Simulation summary

N on O's site with added H near the interface of amorphous SiO2 on amorphous InGaZnO4 (model 2), 6.4 Å deep in a-InGaZnO4, measured from interface 1 / HSE06 (remark: one site in one model; includes a wider rearrangement of the stack; an unsure charge correction; its depth differs with its charge; not checked against measurements) / binding energy Eb referenced to an isolated H atom, positive for a bound state, with the defect charge unchanged at +5 4.36 eV / binding energy Eb referenced to an isolated H atom, positive for a bound state, for the Fermi level at the valence band maximum of amorphous InGaZnO4 5.20 eV / H binding energy with EF at midgap of a-InGaZnO4 (free-atom reference, positive = bound) 3.96 eV